First-principles data

Calculations on BHF2* → BF2* + H* on Mo(110) with rev-vdW-DF2 (remark: not checked against measurements) yield a ΔrE for separately adsorbed species of 0.01 eV.